Calculated properties

Calculations on an I atom (bonded to Hf; accepting an H bond from N; one of 4 alike) of intact adsorbed HfI4 on NH-terminated TiN(111) (1 ML of NH on the sites of the next N layer) (coverage 1.08 per nm²) with r²SCAN+rVV10 (remark: an idealized termination) yield a bonded I–Hf distance of 2.93 Å, a H···A distance as acceptor A in N–H···A of 2.32 Å and a vertical position with respect to the top non-H surface atom prior to adsorption of 3.1 Å.
With r²SCAN+rVV10, we obtain for an I atom (in HfI3; bonded to Hf) of reacted HfI4 (split into HfI3 (on Co and Si) and I (on Co and Si)) on CoSi2(111) (bare, Si-Co-Si termination) (coverage 0.91 per nm²) (remark: other products may be lower) a bonded I–Hf distance of 2.74 Å and a vertical position with respect to the top non-H surface atom prior to adsorption of 3.5 Å.